Calculated properties

GGA-PBEsol gives an O interstitial (Oᵢ) in zinc-blende Ge₀.₅Si₀.₅ (ordered structure, neutral charge state) (remark: from a small supercell, whose images affect the defect strongly; rough, as an atom is too loosely held to be harmonic) a radial force constant of the shortest O–Si pair of 26.5 eV/Å², a radial force constant of the shortest O–Ge pair of 16.6 eV/Å², a k_stretch(O–Ge) for the 2nd closest Ge atom to O of 1.4 eV/Å², a k_stretch(O–Si) for the 2nd closest Si atom to O of 0.9 eV/Å² and a spring constant for stretching between oxygen and the 3rd closest silicon atom of 0.9 eV/Å².